{"compound": "surface obtained by adding 1.7 HF units per nm² to clean Si(100) with p(2×2) dimer buckling", "system": "recoil ejection of H from the surface, H atom 0.07 Å below the topmost atom, with 1 H-Si bond to the surface, recoil along the outward surface normal, 1.18 nm² cell, 0 K", "method": "HSE06 on r2SCAN geometries", "remark": "the same calculation in r2SCAN missed its lab check on differences between elements' cohesive energies", "energy cost of removing a neutral hydrogen atom with all atomic positions fixed [eV]": 3.47}